Computed values

formula, symmetry, system, theory, E_vac − E_VBM [eV]
SiBCP, P3m1, (11-20) surface, DFT (r2SCAN), 5.50